Simulation summary

With ωB97M-V/SMD//B3LYP-D4, we obtain for In–N bond oxidation in In(OH)2(H2O)-NH2 (InN cluster model) by aqueous H2O2 (3 further explicit waters, etchant at 1 mol/L, multistep oxidation) (remark: this method missed its lab check; includes the metal's uptake of water; the metal may hold too few waters) an E_elec rel. to isolated reactants (TS1, In-O formation/H transfer) of -41.6 kJ mol⁻¹.
Calculations on Si-N cleavage by F⁻(aq) + NH4⁺(aq) in Si(NH2)F2-N(SiH3)2 (SiN cluster model) (3 further explicit waters, etchant at 1 mol/L, its parts already together, associative path) with ωB97M-V/SMD//B3LYP-D4 (remark: this method missed its lab check; the vibrations don't confirm a saddle) yield a relative electronic energy of TS1 (Si–F bond forming, separated reactants = 0) of -30.3 kJ mol⁻¹.